DFT results

At the r2SCAN+rVV10 level, the reaction C=C + HF → C(F)-CH of one molecule with one C=C bond in hydrogenated amorphous carbon (a-C:H) with 36% H (modelled as C96H54) (at one 1.34 Å bond picked as typical, with the attacked C bonded to 3 C, and the double bond's other C to 1 H and 2 C at angles of 118° and 118° to the bond, with the molecule beside it, before it reacts) (remark: the glass is a bond-switching model) shows a distance from the attacked C to the double bond's other C of 1.33 Å, a distance from the attacked C to the molecule's F of 2.54 Å, a distance from the molecule's F to the transferred H of 0.99 Å and a distance from the double bond's other C to the transferred H of 2.66 Å.